Computed values

With r²SCAN, we obtain for an isolated Ni impurity in CuAl2-type FeGe2 a nickel heat of solution of -0.10 eV, an enthalpy of solution of Ni at saturation of 0.43 eV and a ΔV_rel(Ni) of -0.3 Å3.
Calculations on an isolated Ni impurity in D03-ordered Fe3Co with r²SCAN yield a nickel heat of solution of -0.36 eV, an enthalpy of solution of Ni at saturation of -0.13 eV and a ΔV_rel(Ni) of 0.3 Å3.
Calculations on a dilute Ni solute in Y2Ge5 (Pmmn) with r²SCAN yield a nickel heat of solution of 0.76 eV, an enthalpy of solution of Ni at saturation of 1.73 eV and a ΔV_rel(Ni) of -0.6 Å3.
With r²SCAN, we obtain for an isolated Ni impurity in NbFeSi2 (Pbam) a nickel heat of solution of -0.96 eV, an enthalpy of solution of Ni at saturation of 0.08 eV and a ΔV_rel(Ni) of -0.1 Å3.